First-principles data

NiRuSi4 [P4/mmm] was studied in DFT (PBE) (remark: doubtful: the cell and its end members may not have kept one structure), where its energy of mixing from NiSi2 and RuSi2 in the Fm-3m structure equals -54.81 meV/atom.